DFT results

Within r2SCAN, Sc3AuGa3Si2 [P-62m] is found to have a D(E) averaged from about 0.2 eV below to about 0.2 eV above EF of 0.515 states/eV per atom.